Simulation summary

Within harmonic transition-state theory on RPBE//rev-vdW-DF2, CHCHCHC(ads) → CHCHCH(ads) + C(ads) on Rh(100) is found to have a log10 of the forward rate constant in s⁻¹ (200 °C) of 5.1, a log10 of the forward rate constant in s⁻¹ (300 °C) of 6.5, a log10 of the forward rate constant in s⁻¹ (400 °C) of 7.4 and a log10 of the backward rate constant in s⁻¹ (300 °C, per site at unit coverages) of 1.2. the reaction Ru(cyclo[C(CHCH3)CHCHCHCH])(dmpd)* → Ru(dmpd)* + cyclo[C(CHCH3)CHCHCHCH]* on Ru(0001) (dmpd: 2,4-dimethylpentadienyl) was studied in harmonic transition-state theory on r²SCAN+rVV10//rev-vdW-DF2 (remark: the same calculation in rev-vdW-DF2 missed its lab check on barriers; an adsorbate's ring lies on the surface, and has nearly left its metal), where its log10 of the forward rate constant in s⁻¹ (200 °C) equals 5.4, its log10 of the forward rate constant in s⁻¹ (300 °C) equals 6.8 and its log10 of the forward rate constant in s⁻¹ (400 °C) equals 7.8. the reaction Ir(C2H4)2(acac)* → Ir(CH3C(O)CC(CH3)O)(C2H4)2* + H* on Ir(211) precovered with 5.5 H per nm² (1.82 nm² cell, acac: acetylacetonate) was studied in harmonic transition-state theory on r²SCAN+rVV10//rev-vdW-DF2 (remark: the same calculation in rev-vdW-DF2 missed its lab check on clean surfaces' barriers; may be too fast, as any rise to the separated fragments isn't counted), where its log10 of the forward rate constant in s⁻¹ (200 °C) equals 3.8, its log10 of the forward rate constant in s⁻¹ (300 °C) equals 5.5, its log10 of the forward rate constant in s⁻¹ (400 °C) equals 6.8 and its log10 of the reaction probability per collision from the gas (300 °C, if the layer doesn't block it) equals 0.0. Within harmonic transition-state theory on r²SCAN+rVV10//rev-vdW-DF2, the reaction Mo(PhEt)2* + O* → Mo(PhEt)* + cyclo[C(CH2CH3)(O)CHCHCHCHCH]* on Mo(321) precovered with 7.8 O per nm² (1.67 nm² cell, PhEt: ethylbenzene) (remark: the same calculation in rev-vdW-DF2 missed its lab check on clean surfaces' barriers; a pose with a barely broken bond is lower; an adsorbate's ring lies on the surface, and has nearly left its metal; an adsorbed state may be short-lived; the layer rearranges into a higher form than its reference, and a lower one may exist; the barrier may be far too high, as the path may not begin at the reactant's lowest pose; the path may rise further; the barrier may be too low, as DFT didn't follow the whole path; a lower path may have been missed; only an estimate, as no saddle converged; may be too fast, as any rise to the separated fragments isn't counted) is found to have a log10 of the forward rate constant in s⁻¹ (200 °C, per site at unit coverages) of -38.9, a log10 of the forward rate constant in s⁻¹ (300 °C, per site at unit coverages) of -30.2 and a log10 of the forward rate constant in s⁻¹ (400 °C, per site at unit coverages) of -24.1.